WC [P-6m2], Co migration by the vacancy mechanism, on C's site, paired with a vacancy of C | RPBE on r2SCAN geometries (remark: not checked against measurements; activation energies built on it missed their lab check) | migration energy in the (001) plane 3.10 eV | upper bound on the 3D migration barrier 4.52 eV | maximum saddle-point energy of the dopant-moving jumps, with the lowest dopant–vacancy pair as zero 3.10 eV